Computed values

## wurtzite aluminium nitride, Li_{Al}-O_{N} complex, charge -1, atom: Al with 1 O at 1.85 Å and 3 N at 1.87 to 1.88 Å, 1.8 Å from the defect
HSE06 ΔSCF on r2SCAN geometries results
remark: such values missed their lab check, which had only other elements
Al 2p core-level shift relative to the perfect crystal: 0.18 eV

## Al₀.₂₅Ga₀.₇₅N(0001) with an overlayer of Al₂O₃, Al atom (bonded to 4 O at 1.79 to 1.94 Å and 1 Al at 2.46 Å; 1.5 Å from the defect's centre; 2.4 Å into the amorphous Al2O3 from the interface at the Ga face (0001) of Al0.25Ga0.75N) at an O vacancy (charge 0; 2.7 Å into the amorphous Al2O3 from the interface at the Ga face (0001) of Al0.25Ga0.75N) in a stack
HSE06 ΔSCF results
remark: atoms' shifts narrowly missed their lab check; one small model of the interface; the glass has partly ordered; atoms move off their sites; the frozen core made Al's shifts 12% off in test molecules
EB(Al 2p, with defect) − EB(Al 2p, same atom without defect): -0.73 eV